Calculated properties

GaTaF6 (Fm-3m), mobile holes (h⁺); HSE06 + spin-orbit coupling; Seebeck coefficient at 600 K (doping 1e+18 per cm³) 719 μV/K; Seebeck coefficient at 600 K (doping 1e+19 per cm³) 521 μV/K; Seebeck coefficient at 600 K (doping 1e+20 per cm³) 324 μV/K; Seebeck coefficient at 600 K (doping 1e+21 per cm³) 140 μV/K
Ba2PrSbO6 (R-3), mobile holes (h⁺); r2SCAN + spin-orbit coupling; Seebeck coefficient at 600 K (doping 1e+18 per cm³) 844 μV/K; Seebeck coefficient at 600 K (doping 1e+19 per cm³) 645 μV/K; Seebeck coefficient at 600 K (doping 1e+20 per cm³) 447 μV/K; Seebeck coefficient at 600 K (doping 1e+21 per cm³) 249 μV/K
Ba6Mg7F26 (Immm), mobile holes (h⁺); HSE06 + spin-orbit coupling (remark: The holes are so heavy that they may hop rather than move in bands, which the calculation assumes); Seebeck coefficient at 600 K (doping 1e+18 per cm³) 759 μV/K; Seebeck coefficient at 600 K (doping 1e+19 per cm³) 560 μV/K; Seebeck coefficient at 600 K (doping 1e+20 per cm³) 362 μV/K; Seebeck coefficient at 600 K (doping 1e+21 per cm³) 162 μV/K
YTaO4 (P21/c), electrons; HSE06 + spin-orbit coupling; Seebeck coefficient at 600 K (doping 1e+18 per cm³) -616 μV/K; Seebeck coefficient at 600 K (doping 1e+19 per cm³) -418 μV/K; Seebeck coefficient at 600 K (doping 1e+20 per cm³) -225 μV/K; Seebeck coefficient at 600 K (doping 1e+21 per cm³) -57 μV/K
ordered GeSe0.75S0.25 (Pmn21), mobile holes (h⁺); r2SCAN + spin-orbit coupling (remark: The undoped crystal's own electrons and holes change the coefficient by 10 μV/K or more up to 10¹⁸ per cm³ at 900 K, and the second set's often at heavier doping and lower temperature too. Those values hang on the gap, and on giving electrons and holes the same relaxation time. r2SCAN usually makes a gap too narrow. HSE06 gives these bands a gap of 1.11 eV); Seebeck coefficient at 600 K (doping 1e+18 per cm³) 635 μV/K; Seebeck coefficient at 600 K (doping 1e+19 per cm³) 437 μV/K; Seebeck coefficient at 600 K (doping 1e+20 per cm³) 245 μV/K; Seebeck coefficient at 600 K (doping 1e+21 per cm³) 101 μV/K
MgSnO3 (I4/mcm), mobile holes (h⁺); HSE06 + spin-orbit coupling; Seebeck coefficient at 600 K (doping 1e+18 per cm³) 857 μV/K; Seebeck coefficient at 600 K (doping 1e+19 per cm³) 659 μV/K; Seebeck coefficient at 600 K (doping 1e+20 per cm³) 460 μV/K; Seebeck coefficient at 600 K (doping 1e+21 per cm³) 261 μV/K
Al5Sb3Te3 (Pmm2), holes; r2SCAN + spin-orbit coupling (remark: The undoped crystal's own electrons and holes change the coefficient by 10 μV/K or more up to 10¹⁸ per cm³ at 900 K, and the second set's often at heavier doping and lower temperature too. Those values hang on the gap, and on giving electrons and holes the same relaxation time. r2SCAN usually makes a gap too narrow. HSE06 gives these bands a gap of 1.43 eV); Seebeck coefficient at 600 K (doping 1e+18 per cm³) 580 μV/K; Seebeck coefficient at 600 K (doping 1e+19 per cm³) 382 μV/K; Seebeck coefficient at 600 K (doping 1e+20 per cm³) 188 μV/K; Seebeck coefficient at 600 K (doping 1e+21 per cm³) 39 μV/K
Li2SnF6 (P42/mnm), mobile holes (h⁺); HSE06 + spin-orbit coupling; Seebeck coefficient at 600 K (doping 1e+18 per cm³) 745 μV/K; Seebeck coefficient at 600 K (doping 1e+19 per cm³) 547 μV/K; Seebeck coefficient at 600 K (doping 1e+20 per cm³) 351 μV/K; Seebeck coefficient at 600 K (doping 1e+21 per cm³) 170 μV/K
MgAs4 (P41212), mobile holes (h⁺); r2SCAN + spin-orbit coupling (remark: The undoped crystal's own electrons and holes change the coefficient by 10 μV/K or more up to 10¹⁸ per cm³ at 900 K, and the second set's often at heavier doping and lower temperature too. Those values hang on the gap, and on giving electrons and holes the same relaxation time. r2SCAN usually makes a gap too narrow. HSE06 gives these bands a gap of 1.45 eV); Seebeck coefficient at 600 K (doping 1e+18 per cm³) 700 μV/K; Seebeck coefficient at 600 K (doping 1e+19 per cm³) 502 μV/K; Seebeck coefficient at 600 K (doping 1e+20 per cm³) 308 μV/K; Seebeck coefficient at 600 K (doping 1e+21 per cm³) 127 μV/K
AgOCN (P21/m), conduction-band electrons; HSE06 + spin-orbit coupling; Seebeck coefficient at 600 K (doping 1e+18 per cm³) -697 μV/K; Seebeck coefficient at 600 K (doping 1e+19 per cm³) -499 μV/K; Seebeck coefficient at 600 K (doping 1e+20 per cm³) -306 μV/K; Seebeck coefficient at 600 K (doping 1e+21 per cm³) -139 μV/K
Ba3SrMo4O16 (P1), electrons; r2SCAN + spin-orbit coupling; Seebeck coefficient at 600 K (doping 1e+18 per cm³) -739 μV/K; Seebeck coefficient at 600 K (doping 1e+19 per cm³) -541 μV/K; Seebeck coefficient at 600 K (doping 1e+20 per cm³) -343 μV/K; Seebeck coefficient at 600 K (doping 1e+21 per cm³) -155 μV/K
Sr2Ca2Bi2Se (I4/mmm), mobile holes (h⁺); HSE06 + spin-orbit coupling; Seebeck coefficient at 600 K (doping 1e+18 per cm³) 443 μV/K; Seebeck coefficient at 600 K (doping 1e+19 per cm³) 266 μV/K; Seebeck coefficient at 600 K (doping 1e+20 per cm³) 126 μV/K
K2CaV2O7 (P-1), conduction-band electrons; r2SCAN + spin-orbit coupling (remark: The electrons are so heavy that they may hop rather than move in bands, which the calculation assumes); Seebeck coefficient at 600 K (doping 1e+18 per cm³) -802 μV/K; Seebeck coefficient at 600 K (doping 1e+19 per cm³) -603 μV/K; Seebeck coefficient at 600 K (doping 1e+20 per cm³) -404 μV/K; Seebeck coefficient at 600 K (doping 1e+21 per cm³) -205 μV/K
LaY7O12 (C2/c), holes; r2SCAN + spin-orbit coupling (remark: The holes are so heavy that they may hop rather than move in bands, which the calculation assumes); Seebeck coefficient at 600 K (doping 1e+18 per cm³) 806 μV/K; Seebeck coefficient at 600 K (doping 1e+19 per cm³) 608 μV/K; Seebeck coefficient at 600 K (doping 1e+20 per cm³) 410 μV/K; Seebeck coefficient at 600 K (doping 1e+21 per cm³) 210 μV/K
Sc2GeS4 (Pnma), conduction-band electrons; HSE06 + spin-orbit coupling; Seebeck coefficient at 600 K (doping 1e+18 per cm³) -646 μV/K; Seebeck coefficient at 600 K (doping 1e+19 per cm³) -448 μV/K; Seebeck coefficient at 600 K (doping 1e+20 per cm³) -258 μV/K; Seebeck coefficient at 600 K (doping 1e+21 per cm³) -98 μV/K
LiSmCu2P2 (P-3m1), mobile holes (h⁺); r2SCAN + spin-orbit coupling (remark: The undoped crystal's own electrons and holes change the coefficient by 10 μV/K or more up to 10²¹ per cm³ at 300 K, up to 10²¹ at 600 K and up to 10²¹ at 900 K, and the second set's often at heavier doping and lower temperature too. Those values, of which some even have their sign reversed, hang on the overlap, and on giving electrons and holes the same relaxation time. r2SCAN can close a real gap. In the DFT code and without spin-orbit coupling, HSE06 gives these bands no gap); Seebeck coefficient at 600 K (doping 1e+18 per cm³) -6 μV/K; Seebeck coefficient at 600 K (doping 1e+19 per cm³) -6 μV/K; Seebeck coefficient at 600 K (doping 1e+20 per cm³) -3 μV/K; Seebeck coefficient at 600 K (doping 1e+21 per cm³) 24 μV/K